DFT results

r2SCAN+D3(BJ) predicts that Ta₂WTe₃S₃ (Cm) has a volume of 22.8 Å³/atom.
BLYP predicts that the (110) TaRuCoZn surface (F-43m) (16.9 Å slab) (remark: doubtful: it includes the strain energy of another functional's geometry) has a surface energy of 1.86 J/m2.
PBEsol gives TiNb₅C₂As₂ (Amm2) a density of states within about 0.4 eV of the Fermi level of 0.514 states/eV per atom and an energy of mixing from Nb3CAs and Ti3CAs in the Cmcm structure of -24.88 meV/atom.
HSE06 predicts that Pb₃SeTe₂ (Pmmn) has a computed smallest direct gap of 1.013 eV.
HSEsol gives Zr₃CoAl₃Sn₂ (P-62m) a computed band gap of 0.00 eV.
PET-MAD-S 1.6 (machine-learned potential) gives Pd-site Pt (PtPd) (12-fold site) in HfPd₅Al (P4/mmm) (1 in every 20 substituted) a substitution energy of -0.41 eV.
PET-OMat-S (machine-learned potential) predicts that a neutral Mg self-interstitial (Mgᵢ) in Mg₂Cd₃ZnSe₆ (Cm) (36-atom cell, μi = μi(pure element)) has a formation energy of 0.57 eV.
r2SCAN+D3(BJ) gives a sheet of NbWTe4 (Cm) (2 layers) a density of states within about 0.2 eV of the Fermi level of 0.493 states/eV per atom.
PBEsol gives half-Heusler TiRhSb (F-43m) (remark: without LO-TO splitting) a highest zone-center phonon frequency of 233 cm-1.
LDA gives Te-site Se (SeTe) (site 2 of 2) in Sn₂AsTe (P-3m1) (1 in every 9 substituted) a density of states within about 0.4 eV of the Fermi level of 0.461 states/eV per atom.
vdW-DF3-opt2 predicts that Sb-site Pb (PbSb) (site 1 of 3) in Au₅Sb₃ (Pmm2) (1 in every 12 substituted) (remark: doubtful: it includes the strain energy of another functional's geometry) has a substitution energy of 0.10 eV.
r2SCAN predicts that Ca₃MgB₁₆ (Pm) has a formation energy of -0.32 eV/atom.
PET-MAD-S 1.6 (machine-learned potential) predicts that TiPdZn2 (F-43m) has a bulk modulus of 133 GPa.
r2SCAN+rVV10 gives an isolated sheet of ordered Sn₀.₅Ge₀.₅SSe (P2₁/m) (thickness of 2 layers) a hole mass (harmonic mean over directions) of 0.433 m_e.
DSH predicts that a neutral Ba vacancy in LiBaOH (P4/nmm) (32-atom cell) has a computed gap between filled and empty levels of 0.597 eV and a largest spin moment on one atom of 0.489 μB.
r2SCAN predicts that Nb-site Ta (TaNb) in TiNbWO₈ (Amm2) (1 in every 4 substituted) (remark: doubtful: two programs disagree under PBEsol) has a substitution energy of -0.75 eV.